Compound & System & Functional & Bader charge of Hf (one atom 1.4 Å from the defect's centre) [e] & Bader charge of O (one atom 2.3 Å from the defect's centre) [e] & Bader charge of Hf (one atom 2.8 Å from the defect's centre) [e] & Bader charge of Hf (one atom 3.0 Å from the defect's centre) [e] & Bader charge of Hf (one atom 3.1 Å from the defect's centre) [e] & Bader charge of O (one atom 3.1 Å from the defect's centre) [e] \\
\hline
monoclinic HfO$_{2}$ & carbon–sulfur defect pair (C$_{O}$–S$_{O}$), defect charge -2, O sites with CN = 4 (host O–Hf 2.14–2.25 Å) and CN = 3 (host O–Hf 2.04–2.14 Å) & r²SCAN & 2.39 & -1.35 & 2.57 & 2.50 & 2.51 & -1.29 \\